Simulation summary

r2SCAN predicts that the inner-shell 3d electrons of Ge atoms in ordered GeTe$_{0.5}$Se$_{0.5}$ (#6) (reference: germanium, in space group 227) has a XPS binding energy referenced to E$_{F}$ of 30.19 eV, a XPS chemical shift of 0.83 eV, an initial-state component of the XPS chemical shift of 0.77 eV and a final-state relaxation component of ΔBE of 0.05 eV. r2SCAN gives the inner-shell 3d electrons of In atoms in CaMgRhIn$_{3}$ (#51) (reference: indium, in space group 139) a XPS binding energy referenced to E$_{F}$ of 443.47 eV, a XPS chemical shift of -0.43 eV, an initial-state component of the XPS chemical shift of -0.40 eV and a final-state relaxation component of ΔBE of -0.03 eV. r2SCAN predicts that the Ti 2p core level of TiNbN2 (P4/mmm) (reference: titanium, in space group 194) has a XPS binding energy referenced to E$_{F}$ of 454.74 eV, a XPS chemical shift of 0.94 eV, an initial-state component of the XPS chemical shift of 1.17 eV and a final-state relaxation component of ΔBE of -0.23 eV. r2SCAN gives the inner-shell 2p electrons of Ti atoms in Ti$_{3}$AlC$_{4}$ (#221) (reference: titanium, in space group 194) a XPS binding energy referenced to E$_{F}$ of 453.76 eV, a XPS chemical shift of -0.04 eV, an initial-state component of the XPS chemical shift of -0.69 eV and a final-state relaxation component of ΔBE of 0.65 eV. r2SCAN predicts that the Si 2p core level of Cu3Si (Pmm2) (reference: silicon, in space group 227) has a XPS binding energy referenced to E$_{F}$ of 99.72 eV, a XPS chemical shift of 0.93 eV, an initial-state component of the XPS chemical shift of 1.45 eV and a final-state relaxation component of ΔBE of -0.52 eV. r2SCAN predicts that the inner-shell 2p electrons of S atoms in monoclinic Cu$_{2}$SnS$_{3}$ (reference: 2H-TaS2, in space group 194) has a XPS binding energy referenced to E$_{F}$ of 162.49 eV, a XPS chemical shift of 1.68 eV, an initial-state component of the XPS chemical shift of 1.40 eV and a final-state relaxation component of ΔBE of 0.28 eV. r2SCAN gives the inner-shell 2p electrons of Co atoms in ScCo$_{12}$B$_{6}$ (#166) (reference: CoTe2, in space group 164) a XPS binding energy referenced to E$_{F}$ of 778.28 eV, a XPS chemical shift of 0.22 eV, an initial-state component of the XPS chemical shift of 0.60 eV and a final-state relaxation component of ΔBE of -0.37 eV. r2SCAN predicts that the inner-shell 2p electrons of Cu atoms in chalcopyrite CuInSe$_{2}$ (#122) (reference: copper, in space group 225) has a XPS binding energy referenced to E$_{F}$ of 932.12 eV, a XPS chemical shift of -0.58 eV, an initial-state component of the XPS chemical shift of -1.39 eV and a final-state relaxation component of ΔBE of 0.81 eV.